Simulation summary

[r2SCAN on r2SCAN+rVV10 geometries] (2×2) phase of fcc-site O on Ir(111) at 1/4 ML coverage, Cl atom (bonded to Ge, and to Ir of the surface) of intact adsorbed GeCl4, θ = 0.98 nm⁻² (remark: at best metastable, as a reacted form is lower): net Bader charge of the chlorine atom in the ground state = -0.42 e, atoms-in-molecules (AIM) charge on Cl with the core vacancy present and its charge counted = 0.03 e, screening electrons gained by the adsorbate with the core hole (Bader count, which overstates charge transfer) = 0.64
[r2SCAN on r2SCAN+rVV10 geometries] (2×2)-O_hcp/Ru(0001) at θ_O = 0.25, Cl atom (bonded to W, and to Ru of the surface) of intact adsorbed WOCl4, θ = 0.99 nm⁻² (remark: at best metastable, as a reacted form is lower): net Bader charge of the chlorine atom in the ground state = -0.54 e, atoms-in-molecules (AIM) charge on Cl with the core vacancy present and its charge counted = 0.00 e, screening electrons gained by the adsorbate with the core hole (Bader count, which overstates charge transfer) = 0.61
[r2SCAN on r2SCAN+rVV10 geometries] Si₃N₄(0001) (β phase, NH₂: 6.0 nm⁻², NH: 6.0 nm⁻²), Cl atom (in a molecule with no bond to the surface; bonded to Hf; one of 2 alike) of intact adsorbed HfCp2Cl2, θ = 0.67 nm⁻²: net Bader charge of the chlorine atom in the ground state = -0.66 e, atoms-in-molecules (AIM) charge on Cl with the core vacancy present and its charge counted = 0.06 e, screening electrons gained by the adsorbate with the core hole (Bader count, which overstates charge transfer) = 0.05, highest minus lowest initial-state Cl 2p3/2 core-level shift (CLS) among like atoms = 0.17 eV
[r2SCAN on r2SCAN+rVV10 geometries] bare Cu(111), Cl atom (bonded to W) of intact adsorbed WCl5, coverage 1.14 per nm² (remark: may be in another magnetic state; a charge-transfer final state, so the main line may lie higher): atoms-in-molecules (AIM) charge on Cl with the core vacancy present and its charge counted = 0.02 e, screening electrons gained by the adsorbate with the core hole (Bader count, which overstates charge transfer) = 0.99
[r2SCAN on r2SCAN+rVV10 geometries] pristine aluminum (111) substrate, Cl atom (in BCl2; bonded to B, and to Al of the surface) of the adsorbed product of the step BCl3 → BCl2* + Cl*, θ = 0.91 nm⁻² (remark: the product may have lower forms): net Bader charge of the chlorine atom in the ground state = -0.78 e, atoms-in-molecules (AIM) charge on Cl with the core vacancy present and its charge counted = -0.14 e, screening electrons gained by the adsorbate with the core hole (Bader count, which overstates charge transfer) = 0.65
[r2SCAN on r2SCAN+rVV10 geometries] adsorbate-free CoSi₂(111) cut to expose an intact Si-Co-Si sandwich layer, Cl atom (bonded to Si of the surface) of reacted WOCl4 (split into Cl2OW (on Co and Si), Cl (on Si) and Cl (on Co and Si)), θ = 0.91 nm⁻² (remark: other products may be lower): net Bader charge of the chlorine atom in the ground state = -0.74 e, atoms-in-molecules (AIM) charge on Cl with the core vacancy present and its charge counted = -0.04 e, screening electrons gained by the adsorbate with the core hole (Bader count, which overstates charge transfer) = 0.49
[r2SCAN on r2SCAN+rVV10 geometries] pristine tungsten (110) substrate, Cl atom (in Cl3Si; bonded to Si) of the adsorbed product of the step SiCl4 → SiCl3* + Cl*, θ = 0.88 nm⁻² (remark: the product may have lower forms): net Bader charge of the chlorine atom in the ground state = -0.74 e
[r2SCAN on r2SCAN+rVV10 geometries] hydroxylated MgO(111) surface with 13.1 bridging OH groups per nm², Cl atom (bonded to Si; accepting 2 H bonds from O; Cl-Si 2.39 Å) of intact adsorbed SiH2Cl2, θ = 1.09 nm⁻² (remark: at best metastable, as a reacted form is lower; a bond of the surface opens): net Bader charge of the chlorine atom in the ground state = -0.77 e, atoms-in-molecules (AIM) charge on Cl with the core vacancy present and its charge counted = 0.01 e, screening electrons gained by the adsorbate with the core hole (Bader count, which overstates charge transfer) = 0.13